Within r2SCANh, ReW7AuMg23O48 (P1) is found to have a volume of 10.2 Å3/atom.
Within r2SCAN+rVV10, intermetallic HfBi2 (Pnnm) is found to have a volume of 26.4 Å3/atom.
Within DFT-r2SCAN, PtZnTeO6 (P312) is found to have a volume of 11.3 Å3/atom.
Within r2SCAN+U, barium nickel manganese oxide (Ba16Ni15MnO32) (P2/m) is found to have a volume of 15.8 Å3/atom.